DFT results

KNi2CoO6 (C2/m) was studied in r2SCAN+U, where its density equals 4.03 g/cm³ and its energy above competing phases equals -39 meV/atom.

NbPdAu2 (Pmmn, no. 59) was studied in r2SCAN meta-GGA, where its energy of formation equals -0.23 eV per atom.

Within r2SCAN+rVV10, PtHf2N2Br4 (C2/m, no. 12) is found to have a density of 7.19 g/cm³, an energy above competing phases of 93 meV/atom and a cohesive energy of 5.25 eV/atom.

Within r2SCAN meta-GGA, Na4BaSb2 (R-3m) is found to have a net moment of 0.00 μB per atom.

Rb2W4O13 (P1, no. 1) was studied in r2SCAN meta-GGA, where its volume equals 14.8 Å³ per atom.

BaPdHg (P6_3/mmc, no. 194) was studied in anisotropic Eliashberg theory in PBEsol, where its superconducting temperature by anisotropic Eliashberg theory equals 0.0 K.

Within r2SCAN+D4, Au(NH3)Br (P2_1/m, no. 11) is found to have a volume of 14.4 Å³ per atom.

Within r2SCAN meta-GGA, Dy3Al3O8(CO3) (P63/mcm) (no spin) is found to have a volume of 10.7 Å³ per atom.

NaPb2IO6 (Fm-3m) was studied in HSE06, of the electrons alone, at long wavelengths, where its birefringence equals 0.000 and its refractive index equals 2.116.

Pt2CdBi (P-6m2, no. 187) was studied in anisotropic Eliashberg theory in PBEsol, where its superconducting temperature by anisotropic Eliashberg theory equals 0.0 K.

LuFe2B6 (Immm, no. 71) was studied in PBEsol, quasi-harmonic to first order, where its mean linear thermal expansion at 300 K by PBEsol equals 6.3 10⁻⁶/K, its mean linear thermal expansion from 300 to 1000 K by PBEsol equals 8.2 10⁻⁶/K, its mean Grüneisen parameter at 300 K by PBEsol equals 1.45 and its thermal pressure coefficient at 300 K by PBEsol equals 4.66 MPa/K.

Within r2SCANh, FeGa2S4 (P-3m1) is found to have a band gap by r2SCANh of 1.56 eV and an excess of the least direct gap over the band gap by r2SCANh of 0.00 eV.